Formula	System	Theory	Energy of the quartet relative to the doublet [kJ/mol]
gaseous Ni(CH3NC(CH2)NCH3)(Me-amd)	Me-amd: N,N'-dimethylacetamidinate	r²SCAN-D4//ωB97X-D3(BJ)	30.5